Calculated properties

DFT-r2SCAN run on RuCuAl2 (Fm-3m), (110) surface, 8.4 Å film finished: surface energy = 1.55 J/m2
DFT-PBEsol run on orthorhombic PtAu4Ag intermetallic (Cmc21), (010) surface, 7.4 Å thick film (remark: doubtful: the cells may differ in a second way, such as a distortion that only some of them made, so their differences needn't come from the stated change) finished: surface energy = 1.16 J/m2
LDA+U run on orthorhombic ordered Mg0.4Zn0.6S (Imm2), (100) surface, 3.9 Å thick film (remark: doubtful: it includes the strain energy of another functional's geometry) finished: surface energy = 0.55 J/m2
DFT-PBEsol run on YRuO3 (Pnma), (100) surface, 11.6 Å film (remark: doubtful) finished: surface energy = 1.57 J/m2